Calculated properties

formula & symmetry & system & theory & remark & result \\
\hline
amorphous InGaZnO4 of low density (5.24 g/cm³) & - & In atom (neighbours O at 2.06, 2.08, 2.09, 2.15 and 2.16 Å; nearest metal Ga at 2.93 Å; 4.96 Å from the defect) at an O vacancy holding one H (charge 0; as H on metal; the missing O was bonded to 1 In, 1 Ga and 1 Zn; nearest metals Ga at 1.9 Å, Zn at 2.3 Å, In at 2.3 Å, Zn at 2.7 Å and In at 3.2 Å) & LAK on r2SCAN geometries & a learned potential made the glass; it may ionize in a larger cell; this form is never the stable one in HSE06 & local s spin magnetization inside the PAW sphere 0.001 electrons; np↑ − np↓ within the atomic PAW sphere -0.001 electrons; d spin density integrated over the atom's PAW sphere 0.000 electrons \\
the gas-phase ion-pair formation e⁻ + GeOBr2 → GeOBr⁺ (rearranged) + Br⁻ + e⁻ & - & - & B2GP-PLYP-D3(BJ)//ωB97X-D3(BJ) & not checked against measurements & Eth (thermochemical, 0 K) 8.47 eV \\
bare GaAs(110) following chlorine adsorption, 8.9 × 10¹⁴ cm⁻² Cl added & - & reaction 1/2 Cl2(g) → Cl(surface), cell area 1.35 nm² & rev-vdW-DF2//r2SCAN+rVV10 & r2SCAN+rVV10 missed its lab check on metals; a rebuilt layer, which a real surface needn't reach & mean reaction energy between zero coverage and this coverage -1.64 eV; mean reaction energy between 5.9 nm⁻² and this coverage -1.26 eV \\
HCOOH(a) → HCO(a) + OH(a) on the molybdenum (111) surface & - & - & optB88-vdW//rev-vdW-DF2 & the same calculation in rev-vdW-DF2 missed its lab check & reaction barrier measured from the adsorbed reactant 0.08 eV; apparent activation barrier, referenced to the gas-phase reactant -1.69 eV \\
polar orthorhombic (Pca21) HfO2 & - & clamped to the polar phase's (001) plane at +3% biaxial strain, in its own lowest orientation & r2SCAN+rVV10 & not checked against measurements & film energy relative to the polar orthorhombic phase (Pca2_1) film -23.3 meV per formula unit \\
clean Si(001)-2×1, with its top layer of As & - & reaction 2 As (top layer) → As2(g) + a dimer vacancy (desorption of a group V dimer) at the two atoms of one dimer (bare As and bare As), 2.36 nm² cell & r2SCAN+rVV10 & not checked against measurements; for the first to leave a perfect terrace; its electronic state is in doubt & ΔE_rxn (separated products) 6.53 eV \\
B2 PdIn & - & - & r2SCAN & not checked against measurements & Drude plasma frequency squared, (ħω_p,D)² 64.1 eV² \\
the gas-phase reaction FeCp2 + H2O → FeCp(OH) + CpH & - & - & ωB97M(2)//PBE0-D3(BJ) & not checked against measurements; the saddle lies below the separated products; far from the other functionals; the products need a change of spin; the barrier from the reactants' complex may be much higher & one-step barrier height in enthalpy at 298 K with respect to the free reactants 316.8 kJ/mol \\
amorphous Al₂O₃ surface bearing 7.2 OH groups per nm² & - & MoCl5 adsorbed on a full inhibitor layer of ethanethiol (bound by EtSH + OH* → C2H5S* + H2O; 4.5 per nm²), less one molecule per cell,, 1.11 nm² supercell, gas pressure 10 Pa & transition-state theory on r2SCAN+rVV10 & not checked against measurements; one patch of a glass that a learned potential made; the slab has a lower form; with estimated vibrations & log10(equilibrium coverage) of the molecularly adsorbed species at 400 °C, as a fraction of sites and with reactions neglected -3.5 \\
substrate-free HfO₂ film with a thickness of 6 cation layers, cut parallel to the (001) plane of the polar Pca21 crystal & - & polar axis c, 1×2 cell, with 2 × (OH⁻ added on the positive face and H⁺ added on the negative face), doped with 1 Ta for Hf and 1 N for O per 52 Å² cell, dopants in the outermost cation layer at the polarization's negative face & LDA on r2SCAN+rVV10 geometries & the same calculation in r2SCAN+rVV10 missed its lab check; includes a lasting rearrangement of the host & segregation energy from the film's middle (negative if favorable) -1.047 eV per Ta \\
diamond cubic silicon & Fd3̄m, No. 227 & substitutional Ag, μ_tot(q = 0) = 1 μB, μ_tot(q = -1) = 2 μB & r2SCAN & the spin is unsure & generalised configuration coordinate offset ΔQ between the 0 and -1 charge states 1.34 amu^½ Å; maximum ionic displacement between the 0 and -1 charge states 0.09 Å \\
the reaction NiCp2* → Ni(Cp)* + (Cp)* on Si-terminated NiSi2(111) & - & - & harmonic transition-state theory on r2SCAN+rVV10//rev-vdW-DF2 & the same calculation in rev-vdW-DF2 missed its lab check on barriers; DFT didn't follow the whole path & log10 of the forward rate coefficient in s⁻¹ at 200 °C 7.7; log10 of the forward rate coefficient in s⁻¹ at 300 °C 8.7; log10 of the forward rate coefficient in s⁻¹ at 400 °C 9.4; log10 of the reverse rate constant in s⁻¹ at 300 °C, per site at unit coverages -8.9; log10 of the reactive sticking probability at 300 °C -1.6 \\
encounter complex for gas-phase conversion of Rh(CH₂CHCH₂)(CO)₂ and Si₂H₆ into RhH(CO)₂ and CH₂CHCH₂SiH₂SiH₃ by ligand exchange & - & multiplicity: singlet & PBE0-D3(BJ)//ωB97X-D3(BJ) & not checked against measurements & H(298 K) − ΣH(free reactants, 298 K) -49.5 kJ/mol \\
a single Si adatom on bare GaN(10-10) & - & - & r2SCAN+rVV10 & not checked against measurements; one such structure, met by chance & adsorption energy relative to the gas-phase atom after incorporation into or restructuring of the surface -5.109 eV \\
reaction 5 TaN(s) + (CH3)3CNH2(g) → Ta5N6(s) + 5/4 C(s) + 11/4 CH4(g) & - & - & rev-vdW-DF2 & not checked against measurements & reaction energy (electronic) -1.38 eV; ΔrG at 200 °C, pi = 1 bar for every gas -2.75 eV; ΔrG at 300 °C, pi = 1 bar for every gas -2.98 eV; ΔrG at 400 °C, pi = 1 bar for every gas -3.21 eV \\
an isolated pair of neutral Ni atoms & - & lowest electronic state found, head-on collision, by centre-of-mass energy & scalar-relativistic Hartree-Fock & not checked against measurements & r_min at 3000 eV 0.377 Å \\